DFT results

When Co2MgS4 (space group Fd-3m) is calculated with SCAN, the electron effective mass is 0.78 m0.

We ran MACE-MPA-0+D3(BJ) (machine-learned potential) on Ge3Mg2O8 (space group C2/m) and found that its isotropic shear modulus μ (Hill approximation) is 53.63 GPa, its Young's modulus (Voigt–Reuss–Hill average) is 143.0 GPa, its Poisson's ratio (Voigt–Reuss–Hill average) is 0.333, its longitudinal wave speed cL in a polycrystal is 6.677 km/s, its S-wave velocity of the polycrystalline material is 3.343 km/s and its ΘD (elastic) is 509.8 K.